DFT results

At the r2SCAN level, monoclinic La$_2$YScS$_6$ [P2$_1$/c, No. 14] (300 K) shows an upper cut-off frequency enclosing 50% of the integrated spectral thermal conductivity κ(ω) of 38 cm⁻¹ and an upper cut-off frequency enclosing 90% of the integrated spectral thermal conductivity κ(ω) of 154 cm⁻¹.
At the r2SCAN level, orthorhombic Sm(SeO$_3$)Cl [Pnma, No. 62] (300 K) shows a cutoff frequency for 50% of the phonon heat transport in 100 nm grains of 44 cm⁻¹ and a cutoff frequency for 90% of the phonon heat transport in 100 nm grains of 193 cm⁻¹.